Simulation summary

CaTiSe2 [Pmmn, no. 59] / r²SCAN / formation energy from the elements -1.7 eV per atom
Sc2ZrO5 [P-1, no. 2] / r²SCAN / V/N 12 Å³ per atom